Computed values

1. B1 AlN: DFT (PBEsol) E_f -1.39 eV atom⁻¹ [measured: AlN (P63mc): formation enthalpy -76.1 kcal/mol (298 K, dissociation pressure)]
2. AlRu3 (space group Immm), (010)-oriented surface, thickness t = 8.6 Å: SevenNet-l3i5 (machine-learned potential) surface energy 2.39 J/m^2
3. GeSiO4 (space group C2221): MACE-MPA-0 (machine-learned potential) E_f -2.38 eV atom⁻¹
4. CoSi2, slab cut parallel to the (111) plane, thickness of about 9 Å, with substitution of the outermost Si by V: DFT (PBEsol) computed band gap Eg 0.00 eV
5. ZrHfO4 (space group Pban), Ta dopant on a Zr site, 1 out of 4: DFT (PBEsol) ΔE_sub 3.34 eV
6. SnSSe, F dopant on a S site in a sheet, x_F = 25%: DFT (r2SCAN) (remark: doubtful) E_vac − EF 5.08 eV
7. NbTiN2 (space group P-6m2), (11-20)-oriented surface, thickness t = 4.4 Å: DFT (PBE) surface energy 2.57 J/m^2
8. Sn3Si (space group Fmm2): DFT (PBEsol) (remark: doubtful: it includes the strain energy of another functional's geometry) E_f 0.17 eV atom⁻¹